Simulation summary

compound & space group & system & theory & remark & isotropic ¹H hyperfine coupling a [MHz] & axial ¹H hyperfine coupling b (A∥ = a + 2b) [MHz] & net spin on the atom (in its Voronoi cell) [electrons] \\
\hline
wurtzite AlN & - & Be at the Al position neighboring interstitial H, charge -1, spin 1/2, about Cs symmetry, nucleus: H with 3 Al at 1.94 to 2.05 Å and 3 N at 2.01 to 2.14 Å, part of the defect and with the most spin & r2SCAN on HSE06 geometries & this charge is never the stable one & 1110 & 1.98 & 0.512 \\
ZrSiO4 & I41/amd & Al on Si's site next to interstitial H, charge -1, spin 1/2, about C1 symmetry, nucleus: H with 1 O at 0.98 Å and 1 Zr at 2.49 Å, part of the defect, 2.49 Å from the atom with the most spin & PBEsol on HSE06 geometries & this charge is never the stable one & 9.64 & 3.04 & 0.014 \\
HfO$_4$Zr & Pc, #7 & Sr at the Hf position neighboring interstitial H, polar orthorhombic phase, Hf and Zr in alternate (001) planes, charge 0, spin 1/2, about C1 symmetry, nucleus: H with 1 O at 0.97 Å, 1 Zr at 2.42 Å, 1 Hf at 2.43 Å and 1 Sr at 2.81 Å, part of the defect, 3.95 Å from the atom with the most spin & DD-PBE0 on HSE06 geometries & this charge is never the stable one & -0.04 & 0.92 & 0.000 \\